Simulation summary

We ran binary-encounter-Bethe (BEB) theory on G0W0 levels//ωB97X-D3(BJ) on gaseous WF5 (name: tungsten pentafluoride) (remark: not checked against measurements) and found that its ionization rate constant Kiz for Maxwellian electrons at Te = 2 eV is 6.7e-17 m³/s, its ionization rate constant Kiz for Maxwellian electrons at Te = 3 eV is 6.6e-16 m³/s, its ionization rate constant Kiz for Maxwellian electrons at Te = 5 eV is 5.9e-15 m³/s and its ionization rate constant Kiz for Maxwellian electrons at Te = 10 eV is 4.3e-14 m³/s.